Computed values

r2SCAN+U run on monoclinic Zn2MnO3 (Cc) finished: compression modulus = 139 GPa
r2SCAN run on FeZn7 (Fm-3m) finished: compression modulus = 102 GPa